Calculated properties

crystal & symmetry & functional & formation energy per atom [eV atom⁻¹] \\
\hline
GeBiSbS$_4$ & I$\bar{4}$m2, #119 & RPBE & -0.1 \\
Sc6VTe2 & P-62m & MACE-MPA-0 (machine-learned potential) & -0.5 \\
Th$_2$CoN$_3$ & Immm, #71 & MACE-MPA-0 (machine-learned potential) & -1.3 \\
AgInB$_4$C$_4$ & P2/m, #10 & DFT-PBE & 0.3 \\